First-principles data

Q: What does DFT (r2SCAN) give for a Ga atom (neighbours O at 1.85, 1.88, 2.02 and 2.09 Å; H at 1.68 Å; nearest metal Zn at 3.13 Å; 1.68 Å from the defect) at an O vacancy holding one H (charge -1; as H on metal; the missing O was bonded to 1 In, 1 Ga and 1 Zn; nearest metals Zn at 1.5 Å, Ga at 1.9 Å, In at 2.2 Å, Zn at 2.7 Å and In at 3.1 Å) in reduced-density amorphous InGaZnO4 (ρ = 5.24 g cm⁻³) (remark: not checked against measurements; a learned potential made the glass; metals trap two of the electrons, and in HSE06 such forms are almost never as stable as charge +1; without the cell's charged background, about 0.2 eV higher per unit of positive charge; with the core hole its sign may differ)?
A: The Ga 1s binding energy shift without final-state effects, relative to the Ga average in the defect-free film is 0.14 eV and the ΔE_B(Ga 1s, initial state) with respect to the same site in the defect-free cell is -0.08 eV.